Simulation summary

Task: estimate the r2SCAN result for rhombohedral RbSr$_{2}$IO$_{6}$ (space group R$\bar{3}$, rhombohedral).
Answer: heat of formation -1.9 eV/atom

Q: What does r2SCAN+rVV10 give for Sr3Th2PuAs6 (space group C2/m)?
A: The average partial charge on strontium by Bader partitioning is 1.43 e, the average partial charge on thorium by Bader partitioning is 2.02 e, the average partial charge on plutonium by Bader partitioning is 1.64 e and the average partial charge on arsenic by Bader partitioning is -1.66 e.

Task: estimate the HSE06 result for orthorhombic SrCaMgSbP (space group Cmc2$_{1}$, orthorhombic).
Answer: calculated band gap 1.4 eV

Task: estimate the r2SCAN+rVV10 result for C4H10O3S (space group P21/c).
Answer: energy above the convex hull 179 meV per atom, cohesive energy (E$_{coh}$) 4.08 eV/atom and mass density 1.52 g/cm³